1. Mg3ZnZr4Bi4 [I4mm]: GGA-PBEsol speed of sound (longitudinal, polycrystalline) 3.695 km s⁻¹, transverse acoustic velocity v_T in polycrystalline form 2.020 km s⁻¹, Debye temperature derived from elastic moduli 234.2 K
2. LaYIn2O6 [Pmn21]: GGA-PBEsol speed of sound (longitudinal, polycrystalline) 5.849 km s⁻¹, transverse acoustic velocity v_T in polycrystalline form 2.931 km s⁻¹, Debye temperature derived from elastic moduli 412.2 K
3. Ta3W5 [Im-3m]: PET-MAD-S 1.6 (machine-learned potential) speed of sound (longitudinal, polycrystalline) 4.094 km s⁻¹, transverse acoustic velocity v_T in polycrystalline form 2.116 km s⁻¹, Debye temperature derived from elastic moduli 276.4 K
4. PtPd6Cu [Fm-3m]: EAM (force field) speed of sound (longitudinal, polycrystalline) 4.480 km s⁻¹, transverse acoustic velocity v_T in polycrystalline form 2.091 km s⁻¹, Debye temperature derived from elastic moduli 288.6 K